| Formula | Symmetry | System | Theory | Remark | ΔE_f [eV] |
|---|---|---|---|---|---|
| Nb2RuSi2 | C2/m | neutral H interstitial, 30-atom cell, from the pure elements | HSE06 | doubtful: it includes the strain energy of another functional's geometry | -0.2 |
| In4AlAs4Sb | I-4m2 | neutral In antisite on the As site (In_{As}) (next to 4 In), 30-atom cell, μ_i = μ_i(pure element) | r2SCAN | - | 2.4 |
| SrAu2In | P63/mmc | neutral H interstitial, 32-atom cell, from the pure elements | PET-OMAD-S (machine-learned potential) | - | 0.0 |
| wurtzite-stannite Cu2MnSiS4 | - | neutral Mn vacancy defect (Vac_{Mn}), 32-atom cell, μ_i = μ_i(pure element) | r²SCAN+rVV10 | - | 2.6 |
| Ti4N2PSb | P-6m2 | neutral Ti antisite on the Sb site (Ti_{Sb}), 32-atom cell, μ_i = μ_i(pure element) | TM | doubtful: it includes the strain energy of another functional's geometry | 0.9 |
| BaAg3Sb2 | P-1 | neutral Ag vacancy defect (Vac_{Ag}) (next to 7 Ag and 3 Sb), 24-atom cell, μ_i = μ_i(pure element) | PBEsol | - | 0.2 |
| BeCdSSe | P3m1 | neutral S vacancy, 36-atom cell, from the pure elements | LDA | doubtful: it includes the strain energy of another functional's geometry | 3.5 |
| GeSeTe | C2 | neutral Se vacancy defect (Vac_{Se}), 36-atom cell, μ_i = μ_i(pure element) | HSE06 | doubtful: it includes the strain energy of another functional's geometry | 1.3 |
| MgZn7O8 | C2 | neutral O vacancy defect (Vac_{O}) (site 4 of 4), 32-atom cell, μ_i = μ_i(pure element) | HSE06 | doubtful: it includes the strain energy of another functional's geometry | 4.4 |
| full-Heusler LiRhGa2 | - | neutral Li antisite on the Rh site (Li_{Rh}), 64-atom cell, μ_i = μ_i(pure element) | LDA | doubtful: it includes the strain energy of another functional's geometry | 1.3 |
| V6CrGe | Pm-3 | neutral Ge antisite on the Cr site (Ge_{Cr}), 32-atom cell, μ_i = μ_i(pure element) | HSE06 | doubtful: it includes the strain energy of another functional's geometry | -3.0 |
| Pd2Sn | P-62m | neutral Pd vacancy defect (Vac_{Pd}) (12-fold site), tin-rich, 27 atoms/cell | r2SCAN | - | 0.2 |
| NbRuCoAl | P4mm | neutral Co antisite on the Ru site (Co_{Ru}) (next to 4 Al, 1 Co, 4 Nb and 5 Ru), 48-atom cell, μ_i = μ_i(pure element) | r2SCAN | not the ground state | 0.8 |
| Li2VF6 | P42/mnm | neutral Li vacancy defect (Va_{Li}), 36-atom cell, μ_i = μ_i(pure element) | PBEsol | - | 3.8 |
| TiNb4TaC6 | P1 | neutral C vacancy defect (Vac_{C}) (next to 5 Nb and 1 Ti), 36-atom cell, μ_i = μ_i(pure element) | PBEsol | doubtful: it relaxed to a cell whose proportions differ from the given one's by over 8% | 0.1 |
| K2PbSSe | P-1 | neutral S vacancy defect (Vac_{S}), 30-atom cell, μ_i = μ_i(pure element) | HSE06 | - | 2.4 |
| Sc4IrNiCu2 | R-3m | neutral Cu vacancy defect (Vac_{Cu}), 32-atom cell, μ_i = μ_i(pure element) | PBEsol | - | 0.8 |
| SrGa6 | P4/mmm | neutral Sr interstitial, 28-atom cell, Sr-rich | LDA | doubtful: it includes the strain energy of another functional's geometry | 2.1 |
| Pt5S4Se6 | P-3m1 | neutral Pt self-interstitial (Pt_{i}), 60-atom cell, μ_i = μ_i(pure element) | rev-vdW-DF2 | doubtful: it includes the strain energy of another functional's geometry | 1.6 |
| NiZnGa | Pmmm | neutral Ni vacancy defect (Vac_{Ni}), 36-atom cell, μ_i = μ_i(pure element) | PBEsol | - | 1.5 |
| La2AuGa7 | P-4m2 | neutral Ga vacancy defect (Vac_{Ga}) (site 1 of 5), 30-atom cell, μ_i = μ_i(pure element) | HSE06 | doubtful: it includes the strain energy of another functional's geometry | 0.8 |
| Hf8Ga2C3N3 | P-3m1 | neutral Ga antisite on the C site (Ga_{C}) (site 1 of 2), 48-atom cell, μ_i = μ_i(pure element) | SevenNet-l3i5 (machine-learned potential) | - | 3.8 |
| Ba2TiSe4 | P21/m | neutral Se vacancy defect (Vac_{Se}) (site 2 of 3), 28-atom cell, μ_i = μ_i(pure element) | PBEsol | - | 3.9 |
| Ba2ScTiO6 | Fm-3m | neutral Ba vacancy defect (Vac_{Ba}), 30-atom cell, μ_i = μ_i(pure element) | PBEsol | - | 9.3 |